Q: What does r2SCAN+rVV10 give for Pb2Sn4S3Se3 (P2/m, monoclinic)?
A: The energy of formation is -0.54 eV/atom.

Q: What does DFT (PBEsol) give for Ru2BiPb3 (C2/m, monoclinic)?
A: The energy of formation is 0.29 eV/atom.

Q: What does r2SCAN meta-GGA give for Cu4C4N4TeSeS2 (Cm, monoclinic)?
A: The energy of formation is 0.20 eV/atom.

Task: estimate the DFT-LDA result for Sb2SeTe2 (P21/m) (remark: doubtful: it includes the strain energy of another functional's geometry).
Answer: energy of formation -0.13 eV/atom

Task: estimate the HSE06 hybrid DFT result for Rb2ZrCl4Br2 (C2/m, monoclinic).
Answer: energy of formation -2.04 eV/atom

Q: What does r2SCAN meta-GGA give for Cd4ZnSe2Te3 (Imm2, orthorhombic)?
A: The energy of formation is -0.63 eV/atom.

Q: What does PET-OMat-S (machine-learned potential) give for BaRhZn2 (R3m, rhombohedral)?
A: The energy of formation is -0.33 eV/atom.

Q: What does vdW-DF3-opt1 give for CaRhSb2 (P4/nmm, tetragonal) (remark: doubtful: it includes the strain energy of another functional's geometry)?
A: The energy of formation is -0.69 eV/atom.

Task: estimate the HSE06 hybrid DFT result for Hf2AgPdCu2 (I4/mmm, tetragonal).
Answer: energy of formation -0.33 eV/atom

Q: What does DFT (PBEsol) give for MgCd3Cu6Si2 (P3m1, trigonal)?
A: The energy of formation is -0.11 eV/atom.

Task: estimate the r2SCAN meta-GGA result for MnFe7 (I4/mmm, tetragonal) (remark: doubtful).
Answer: energy of formation 0.06 eV/atom

Q: What does r2SCAN meta-GGA give for Nb2TiVS5O3 (Cm, monoclinic)?
A: The energy of formation is -1.74 eV/atom.

Task: estimate the MACE-MPA-0+D3(BJ) (machine-learned potential) result for Zr2Sn3S7Se3 (Cm).
Answer: energy of formation -0.91 eV/atom

Task: estimate the r2SCAN meta-GGA result for Sr2Ni2S5O (Amm2).
Answer: energy of formation -1.12 eV/atom

Task: estimate the DFT-LDA result for SnGe2 (I-4m2, tetragonal) (remark: doubtful: it includes the strain energy of another functional's geometry).
Answer: energy of formation 0.04 eV/atom

Task: estimate the r2SCAN+D3(BJ) result for Li2MgSnS4 (Pc, monoclinic) (remark: doubtful: it includes the strain energy of another functional's geometry).
Answer: energy of formation -1.30 eV/atom

Task: estimate the r2SCAN+D4 result for Ag3Cl4F2 (Imm2, orthorhombic) (remark: doubtful: it includes the strain energy of another functional's geometry).
Answer: energy of formation -0.73 eV/atom

Q: What does r2SCAN meta-GGA give for YBi2ScO6 (P1, triclinic)?
A: The energy of formation is -2.57 eV/atom.

Task: estimate the HSE06 hybrid DFT result for Ag4Hf2S4TeSe (Cm).
Answer: energy of formation -0.82 eV/atom

Task: estimate the AM05 result for Pd8Bi3P (Cm, monoclinic) (remark: doubtful: it includes the strain energy of another functional's geometry).
Answer: energy of formation -0.27 eV/atom

Task: estimate the MACE-MPA-0 (machine-learned potential) result for Co2Ge (Pnma, orthorhombic).
Answer: energy of formation -0.15 eV/atom

Task: estimate the r2SCAN meta-GGA result for Na3Ba3As2Bi (P-62m, hexagonal).
Answer: energy of formation -1.04 eV/atom

Task: estimate the HSE06 hybrid DFT result for BaTiO3 (C2221, orthorhombic).
Answer: energy of formation -3.28 eV/atom
In the lab, BaTiO3 (tetragonal, P4mm) shows a formation enthalpy of -1641 kJ/mol, or -3.402 eV/atom.

Task: estimate the PBEsol+D3 result for Sb4SiSe2S6 (R3m, rhombohedral).
Answer: energy of formation -0.37 eV/atom

Q: What does r2SCAN meta-GGA give for Cd4HgS4Se (R3m, rhombohedral)?
A: The energy of formation is -0.69 eV/atom.

Q: What does DFT (PBEsol) give for Nb4W3Mo2 (P-3m1, trigonal)?
A: The energy of formation is -0.10 eV/atom.

Q: What does rMS-RPBEl give for Zn2Cr3O8 (C2/m, monoclinic) (remark: doubtful: it includes the strain energy of another functional's geometry)?
A: The energy of formation is -1.56 eV/atom.

Task: estimate the r2SCAN+D3(BJ) result for Ga3Al2NP4 (Cm) (remark: doubtful: it includes the strain energy of another functional's geometry).
Answer: energy of formation -0.56 eV/atom

Task: estimate the DFT-LDA result for Ni2AuSn4 (R-3m) (remark: doubtful: it includes the strain energy of another functional's geometry).
Answer: energy of formation -0.29 eV/atom

Task: estimate the N12 result for ordered Sr0.5Ca0.5Sn3 (R-3m, rhombohedral) (remark: doubtful: it includes the strain energy of another functional's geometry).
Answer: energy of formation -0.43 eV/atom

Task: estimate the r2SCAN meta-GGA result for Gd2S3-type Sc2O3.
Answer: energy of formation -3.72 eV/atom
When Sc2O3 (Ia-3) is measured, the formation enthalpy is -455.4 kcal/mol (298 K).

Task: estimate the DFT (PBEsol) result for AuTaS3 (Cmcm, orthorhombic).
Answer: energy of formation -0.69 eV/atom